Computed values

KMnS3Y in No. 63
functional: r2SCAN+rVV10
electron effective mass along a: 2.1 m₀
conduction-band effective mass along c: 2.2 m₀
effective mass of electrons along the crystallographic b axis: 18 m₀

Ag3CsTb2Te5 in No. 63
functional: r2SCAN+rVV10
electron effective mass along a: 0.24 m₀
conduction-band effective mass along c: 1.5 m₀
effective mass of electrons along the crystallographic b axis: 1.9 m₀

WMoTe2Se2 in P3m1
functional: r2SCAN+rVV10
electron eff. mass (ab plane): 0.60 m₀
conduction-band effective mass along c: 0.70 m₀

titanium(III) oxide in No. 9
functional: r2SCAN+U
effective mass of electrons along the crystallographic b axis: 2.7 m₀
electron effective mass at 6° from [101]: 5.3 m₀
electron effective mass at 27° from [10−1]: 11 m₀

C14H18CuIN4S2 in No. 15
functional: r2SCAN+rVV10
conduction-band effective mass along c: 10 m₀
effective mass of electrons along the crystallographic b axis: 15 m₀

BaZnTiF7 in P21/c
functional: r2SCAN+U
electron m* at 16° relative to the c axis: 46 m₀

C15H16N5O3 in No. 2
functional: r2SCAN+rVV10
electron effective mass along a: 21 m₀

FeSSe in No. 14
functional: r2SCAN
effective mass of electrons along the crystallographic b axis: 1.3 m₀
m_e* along [10−1]: 1.7 m₀
m_e* along [101]: 2.6 m₀

BeMgO2 in No. 33
functional: r2SCAN
effective mass of electrons along the crystallographic b axis: 0.43 m₀
electron effective mass along a: 0.44 m₀
conduction-band effective mass along c: 0.46 m₀

boron trifluoride in No. 14
functional: r2SCAN+rVV10
electron effective mass at 6° from [101]: 0.63 m₀
effective mass of electrons along the crystallographic b axis: 0.64 m₀
electron effective mass at 20° from [10−1]: 0.70 m₀

cesium aluminum tungstate in No. 164
functional: r2SCAN
electron eff. mass (ab plane): 5.3 m₀
conduction-band effective mass along c: 5.2 m₀

RbGdO2 in R-3m
functional: r2SCAN
electron eff. mass (ab plane): 0.63 m₀
conduction-band effective mass along c: 0.69 m₀

Li2Mn3PuS6 in No. 12
functional: r2SCAN
electron effective mass at 8° from [101]: 2.9 m₀
electron effective mass at 9° from [10−1]: 5.5 m₀
effective mass of electrons along the crystallographic b axis: 17 m₀

Be4CdTe5 in No. 119
functional: r2SCAN+rVV10
electron eff. mass (ab plane): 0.30 m₀
conduction-band effective mass along c: 7.3 m₀

Ag2B2SSe3 in No. 5
functional: r2SCAN
m_e* at 29° from the ab-plane normal: 0.25 m₀
effective electron mass at 29° to the a direction: 0.38 m₀
effective mass of electrons along the crystallographic b axis: 0.41 m₀

BCu3O5 in No. 14
functional: r2SCAN
electron effective mass at 32° from [101]: 0.55 m₀
effective mass of electrons along the crystallographic b axis: 0.90 m₀
electron effective mass at 21° from [10−1]: 32 m₀

Ca2InLiO4 in No. 10
functional: r2SCAN
m_e* at 19° from the ab-plane normal: 0.41 m₀
conduction-band effective mass normal to that direction: 0.37 m₀

K3Sm2TbTe6 in No. 12
functional: r2SCAN+rVV10
effective mass of electrons along the crystallographic b axis: 0.41 m₀
electron effective mass along a: 0.41 m₀
effective mass of electrons along the ab-plane normal: 0.72 m₀

Ba2Ag2SbP in P-6m2
functional: r2SCAN+rVV10
electron eff. mass (ab plane): 0.25 m₀
conduction-band effective mass along c: 1.2 m₀

C17H13ClO2 in No. 4
functional: r2SCAN+rVV10
electron effective mass along a: 1.6 m₀
effective mass of electrons along the crystallographic b axis: 5.5 m₀

Ca3BiN in P63/mmc
functional: r2SCAN+rVV10
electron eff. mass (ab plane): 0.31 m₀
conduction-band effective mass along c: 0.10 m₀

Sr2CuO3 in Immm
functional: r2SCAN
effective mass of electrons along the crystallographic b axis: 0.67 m₀
conduction-band effective mass along c: 5.8 m₀

Al2BBiO6 in No. 15
functional: r2SCAN
effective mass of electrons along the crystallographic b axis: 1.2 m₀
electron effective mass at 4° from [10−1]: 2.4 m₀
m_e* at 25° from the ab-plane normal: 3.6 m₀

Br8Fe2KPd in No. 8
functional: r2SCAN+U+rVV10
effective mass of electrons along the crystallographic b axis: 1.1 m₀
electron m* at 6° relative to the c axis: 19 m₀
m_e* (6° from a*): 29 m₀

GdCoH6 in R-3m
functional: r2SCAN
electron eff. mass (ab plane): 0.74 m₀
conduction-band effective mass along c: 0.78 m₀

CsCoHfS3 in P21/m
functional: r2SCAN
effective mass of electrons along the crystallographic b axis: 0.32 m₀
m_e* (10° from a*): 1.3 m₀
electron m* at 10° relative to the c axis: 3.8 m₀

Ac2H2SeS in P-3m1
functional: r2SCAN
electron eff. mass (ab plane): 0.38 m₀
conduction-band effective mass along c: 0.43 m₀

BaCr2O8Pd in No. 147
functional: r2SCAN
electron eff. mass (ab plane): 4.2 m₀

Br8CrCsZn2 in No. 148
functional: r2SCAN+U+rVV10
electron eff. mass (ab plane): 4.2 m₀
conduction-band effective mass along c: 24 m₀

Cs3Pm2S6Y in No. 12
functional: r2SCAN+rVV10
effective mass of electrons along the crystallographic b axis: 0.46 m₀
electron effective mass along a: 0.46 m₀
effective mass of electrons along the ab-plane normal: 0.59 m₀

rubidium tetrabromopalladate in No. 123
functional: r2SCAN+rVV10
electron eff. mass (ab plane): 0.62 m₀
conduction-band effective mass along c: 8.7 m₀

FeO7P2Zn in No. 14
functional: r2SCAN+U
m_e* (6° from a*): 5.1 m₀
effective mass of electrons along the crystallographic b axis: 7.0 m₀
electron m* at 6° relative to the c axis: 7.3 m₀